First-principles data

crystal & space group & case & functional & remark & result \\
\hline
hydroxylated bixbyite In2O3(111) with 3.4 bridging OH/nm² & - & reaction O-H* + O-InMe2* → (O)2InMe* + CH4 (later ligand exchange; following O-H* + InMe3 → O-InMe2* + CH4; the grafted In is bonded to one O and one OH of the surface), in-plane supercell area 1.78 nm² & r2SCAN+rVV10 & - & length of the new In-O bond in the product 2.37 Å \\
rutile TiO2 supercell (8 formula units) with 1 Nd substituting for Ti and 1 F for O & - & lowest-energy arrangement identified, zero stress, space group P1, ideal rutile cell setting with a ≤ b & DFT (LDA) & the same calculation in r2SCAN+rVV10 missed its lab check; the rutile cell is partly reconstructed; the cell is polar, so this may be a frozen ferroelectric's response; undoped rutile TiO2 comes out much too soft & soft-mode frequency along a 226 cm-1; soft-mode frequency along b 226 cm-1; soft-mode frequency along c 121 cm-1; soft-mode share of the ionic permittivity along a 0.17; soft-mode share of the ionic permittivity along b 0.18; soft-mode share of the ionic permittivity along c 0.11 \\
Sc(acac)2 adsorbed on Sc/Si-terminated ScSi(010) (axes c < a < b) & - & acac: acetylacetonate & rev-vdW-DF2 & this method missed its lab check; the program warned about an electronic state & formation energy (against Sc(s), CH4(g), H2O(g) and H2(g)) 1.64 eV \\
uncovered (0001) face of ruthenium & - & C atom (bonded to H and 2 C; one of 2 alike) of intact adsorbed Mo(C6H6)2, adsorbate coverage of 0.99 per nm² & r2SCAN ΔSCF on r2SCAN+rVV10 geometries & not checked against measurements; partly dissociated, with a bond stretched by over 18%; at best metastable, as a reacted form is lower & core-level C 1s binding-energy shift (relative to C bonded to H, 2 C and Mo in gaseous Mo(C6H6)2, after adding the adsorbate-free surface's work function) -0.58 eV; initial-state part of the C 1s shift (relative to C bonded to H, 2 C and Mo in gaseous Mo(C6H6)2, after adding the adsorbate-free surface's work function) 2.18 eV; final-state (screening) part of the C 1s shift (relative to C bonded to H, 2 C and Mo in gaseous Mo(C6H6)2, after adding the adsorbate-free surface's work function) -2.76 eV \\
one Cr atom on free-standing monolayer GaS with one S vacancy in the upper face & - & - & HSE06+rVV10 on r2SCAN+rVV10 geometries & not checked against measurements; a trap on the path costs more to leave; from below, a trap on the path costs more to leave & barrier to pass through the sheet from where it lands (from above) 2.66 eV; barrier to pass through the sheet from where it lands (from below) 2.01 eV \\
4H-silicon carbide & - & vacancy–As defect pair (V_Si–As_Si), ground-state configuration along the migration path & DFT-PBEsol & a rival form or path lies close; not checked against measurements & relaxation volume (charge +1, Fermi level at the valence band top) -6.7 Å³; relaxation volume (charge +1, Fermi level at the conduction band bottom) -6.5 Å³ \\
wz-GaN:Mg,Ti with 25% Mg and 25% Ti as percentages of all cation sites & - & fully relaxed, single Ga24Mg12Ti12N48 SQS & hybrid DFT (HSE06) & this method missed its lab check & theoretical band gap (counting any defect levels) 2.78 eV \\
restructured model of amorphous Si3N4 containing NH2 and NH & - & one impact of a neutral 15 eV Ar atom, incident along the normal, aimed at a point 0.1 Å from the highest Si atom, on a line that passes 0.60 Å from H 0.7 Å above the top and 0.66 Å from N at the top, slab at 0 K, depths below the host's highest atom, negative above it & r2SCAN molecular dynamics & the total energy wasn't well conserved; one trajectory, not a mean; a learned potential made the glass & gain in potential energy (at 228.3 fs) 4.52 eV \\
gas-phase reaction VCl3(hmds) → VCl3 + hmds & - & hmds: bis(trimethylsilyl)amido & r2SCAN-D4//PBE0-D3(BJ) & not checked against measurements & bond dissociation enthalpy at 298 K 323.5 kJ/mol \\
clean (111) facet of Cu & - & full inhibitor layer of 2,2,6,6-tetramethyl-3,5-heptanedione (enol) (bound by Hthd → C11H19O2* + ½ H2), grafting density 1.3 molecules/nm², 1.48 nm² simulation cell & r2SCAN+rVV10 & - & work function 3.30 eV \\
the gas-phase dissociation C2F5⁺ → C2F4 + F⁺ & - & parent molecule: pentafluoroethyl radical & ωB97M-V//ωB97X-D3(BJ) & not checked against measurements & dissociation energy at 0 K 11.40 eV \\
freestanding Hf0.5Zr0.5O2 membrane with (010) faces and 6 cation layers, derived from the antipolar orthorhombic Pbca polymorph & - & indices for lattice parameters 10.0, 5.2 and 5.1 Å, cation planes alternately Hf and Zr, ε_biaxial = +1.5%, pristine surfaces & r2SCAN+rVV10 & not checked against measurements & in-plane stress along the cell's 5.14 Å edge (of the equally strained bulk crystal, positive if tensile) 6.47 GPa; in-plane stress perpendicular to the cell's 5.14 Å edge (of the equally strained bulk crystal, positive if tensile) 6.00 GPa; in-plane shear stress magnitude along the cell's 5.14 Å edge (of the equally strained bulk crystal) 0.00 GPa; surface stress along the cell's 5.14 Å edge (positive if tensile) -2.22 N/m; surface stress perpendicular to the cell's 5.14 Å edge (positive if tensile) -3.87 N/m; magnitude of the shear surface stress along the cell's 5.14 Å edge 0.00 N/m \\
ruthenium aluminide & No. 221 & interstitial F (F_i) diffusion, F2 pressure of 1 bar, dilute limit assumed, compound phases excluded & PBEsol + harmonic transition-state theory on rescaled r2SCAN geometries and vibrations & not checked against measurements; rough, as the barrier is comparable to kT & log10 of the permeability in atoms/(m s) (100 °C) 0.2; log10 of the permeability in atoms/(m s) (400 °C) 8.1; log10 of the permeability in atoms/(m s) (800 °C) 11.9 \\
NbReSi & P-62m & r2SCAN structure & r2SCAN + SOC & - & product ρλ of resistivity and mean free path (constant mean free path, along a) 27.9 ×10⁻¹⁶ Ω m²; product ρλ of resistivity and mean free path (constant mean free path, along c) 11.4 ×10⁻¹⁶ Ω m²; product ρλ of resistivity and mean free path (constant mean free path, from the conductivity's mean over directions) 18.8 ×10⁻¹⁶ Ω m² \\
interstitially dissolved B at the [1-10] symmetric tilt Σ3 (111) grain boundary in CsCl-type RhAl & - & one solute per 0.61 nm² of boundary area & RPBE & not checked against measurements; the fracture surfaces are metastable & Rice-Wang change in the work of separation per solute atom (negative if embrittling) (solute at its most stable site on either fracture surface) -0.92 eV \\
defect complex of an oxygen vacancy and an added nitrogen atom near the a-SiO2/a-InGaZnO4 heterointerface & - & 1.3 Å from interface 1 on the amorphous InGaZnO4 side & DFT (r2SCAN) & one site in one model; the glass itself may hold the carrier; the same calculation in HSE06 missed its lab check & transition level above valence band of amorphous InGaZnO4 (0/-1) 1.31 eV \\